First-principles data

r²SCAN predicts that Ag4Au3Ga2 (space group C2/m) has an imaginary part of the dielectric constant due to interband transitions at 3 eV of 5.6 and an imaginary part of the dielectric constant due to interband transitions at 5 eV of 4.5.
r²SCAN+U gives CaMn2(P2O7)2 (space group P1) a Mn 3d orbital occupancy per atom of 4.8, a DOS-weighted average of E − E_VBM over occupied Mn 3d states of -3.68 eV, a P 3p orbital occupancy per atom of 1.1, a DOS-weighted average of E − E_VBM over occupied P 3p states of -5.79 eV, an O 2p orbital occupancy per atom of 5.1 and a DOS-weighted average of E − E_VBM over occupied O 2p states of -3.44 eV.
r²SCAN gives La4Ga2Ge5 (space group P2/m) a colour parameter L* of 75, an a* of 3, a CIE b* of 1 and a CIE 1976 a,b chroma of 3.
r²SCAN gives RbVO2(HPO4) (space group Pbca) an E_f of -2.30 eV per atom.
r²SCAN gives Na5CuO2S (space group P4/mmm) a Bader partial charge averaged over Na sites of 0.84 e, a Bader partial charge averaged over Cu sites of 0.29 e, a Bader partial charge averaged over O sites of -1.42 e and a Bader partial charge averaged over S sites of -1.66 e.
r²SCAN shifted to the HSE06 gap gives Ag2F5 (space group P-1) a calculated excess of the optical onset over the energy gap of 0.06 eV, an absorption threshold for vertical transitions at α = 10 μm⁻¹ of 1.96 eV, an absorption coefficient at 589 nm from direct transitions of 24 per μm and an ideal solar cell efficiency for a 0.5 μm thick absorber with direct absorption only of 24.3 %.
r²SCAN gives Co2Ni9Ga (space group P4/mmm) a reflectance at 450 nm of 65 %, a reflectance at 550 nm of 67 %, a reflectance at 633 nm of 68 % and a reflectance at 650 nm of 68 %.
r²SCAN predicts that Zr5Pd9P7 (space group Amm2) has a reflectance at 450 nm of 44 %, a reflectance at 550 nm of 47 %, a reflectance at 633 nm of 49 % and a reflectance at 650 nm of 50 %.